Simulation summary

According to r2SCAN, cleavage on the (100) plane of Si (Fd-3m) (cut between atomic planes 1.36 Å apart) (remark: on a k-mesh that may miss the band edges) has a theoretical band gap (at a rigid opening of 0.15 Å) of 0.66 eV, a theoretical band gap (at a rigid opening of 0.3 Å) of 0.44 eV, a theoretical band gap (at a rigid opening of 0.45 Å) of 0.13 eV, a theoretical band gap (at a rigid opening of 0.6 Å) of 0.00 eV, a theoretical band gap (at a rigid opening of 0.8 Å) of 0.00 eV and a theoretical band gap (at a rigid opening of 1.05 Å) of 0.00 eV. At the HSE06 on r2SCAN geometries level, Ga2O3 (C2/m, monoclinic) (β-Ga2O3 structure type with b < c < a and β = 104°, under (010) biaxial tension, equal in-plane strains, zero out-of-plane normal stress) (remark: past the first instability in r2SCAN; on a coarse k-mesh that may miss the band edges) shows a band gap (at r2SCAN's highest stress) of 2.84 eV. At the HSE06 on r2SCAN geometries level, Al2O3 (R-3c, rhombohedral) (corundum-type, under pure shear stress along [1-100] on (11-20)) (remark: past the first instability in r2SCAN; on a coarse k-mesh that may miss the band edges) shows a band gap (at r2SCAN's highest stress) of 7.13 eV. According to HSE06, the (-111) twin boundary in the monoclinic phase of ZrO2 (remark: from thin grains and few k-points, so it can be tenths of an eV off; the two grains' band edges are offset, which narrows the gap; may depend on the cell's size) has a theoretical band gap of 5.28 eV, a highest occupied level relative to the bulk valence band maximum of 0.00 eV and a lowest empty level relative to the bulk conduction band minimum of 0.09 eV. At the r2SCAN level, GaN (P63mc) (wurtzite structure, in tension along [10-10], other stresses relaxed) (remark: on a k-mesh that may miss the band edges) shows a theoretical band gap (at 12.5% tensile strain) of 1.28 eV, a theoretical band gap (at 15% tensile strain) of 1.06 eV, a theoretical band gap (at 17.5% tensile strain) of 0.84 eV, a theoretical band gap (at 20% tensile strain) of 0.69 eV and a theoretical band gap (at 22.5% tensile strain) of 0.99 eV. According to r2SCAN, an ordered substitutional alloy with Si occupying 1/8 of the Ga sites in GaAs (F-43m, cubic) (neutral Ga7SiAs8 supercell, space group F-43m, uniaxial tension along [111], all other stress components relaxed) (remark: on a k-mesh that may miss the band edges) has a theoretical band gap (from the highest filled to the lowest empty level, so zero if the guest adds carriers, at 0% tensile strain) of 0.00 eV, a theoretical band gap (from the highest filled to the lowest empty level, so zero if the guest adds carriers, at 1% tensile strain) of 0.00 eV, a theoretical band gap (from the highest filled to the lowest empty level, so zero if the guest adds carriers, at 2.5% tensile strain) of 0.00 eV, a theoretical band gap (from the highest filled to the lowest empty level, so zero if the guest adds carriers, at 5% tensile strain) of 0.00 eV, a theoretical band gap (from the highest filled to the lowest empty level, so zero if the guest adds carriers, at 7.5% tensile strain) of 0.00 eV and a theoretical band gap (from the highest filled to the lowest empty level, so zero if the guest adds carriers, at 10% tensile strain) of 0.00 eV. At the r2SCAN level, cleavage on the (11-20) plane of AlN (P63mc) (wurtzite structure, cut between atomic planes 1.55 Å apart, with Al and N outermost on both sides) (remark: on a k-mesh that may miss the band edges) shows a theoretical band gap (at a rigid opening of 0.15 Å) of 4.82 eV, a theoretical band gap (at a rigid opening of 0.3 Å) of 4.68 eV, a theoretical band gap (at a rigid opening of 0.45 Å) of 4.50 eV, a theoretical band gap (at a rigid opening of 0.51 Å) of 4.42 eV, a theoretical band gap (at a rigid opening of 0.6 Å) of 4.29 eV and a theoretical band gap (at a rigid opening of 0.8 Å) of 3.98 eV. According to HSE06, free-standing monolayer 1T-HfS2 has a theoretical band gap of 2.18 eV. According to r2SCAN, brittle cleavage on a (111) plane containing an interstitial hydrogen layer in Ge (Fd-3m, cubic) (H coverage 3.58 atoms nm⁻² or 1 per 2 primitive 1×1 cells of the plane, no net cell charge, cut through a 2.46 Å interlayer gap, H embedded in the bulk before separation) (remark: on a k-mesh that may miss the band edges) has a theoretical band gap (with any defect levels) of 0.00 eV. At the HSE06 on r2SCAN geometries level, InP (F-43m, cubic) (under [221] uniaxial tensile stress) (remark: on a coarse k-mesh that may miss the band edges) shows a band gap (at r2SCAN's highest stress) of 0.50 eV. According to HSE06, the Σ67 (337)[1-10] symmetric tilt grain boundary in diamond-cubic C (remark: from thin grains and few k-points, so it can be tenths of an eV off; a lower structure may exist) has a theoretical band gap of 5.31 eV, a highest occupied level relative to the bulk valence band maximum of -0.31 eV and a lowest empty level relative to the bulk conduction band minimum of -0.35 eV. According to r2SCAN+rVV10 + spin-orbit coupling, free-standing monolayer 1T-ZrS2 has a theoretical band gap of 1.49 eV.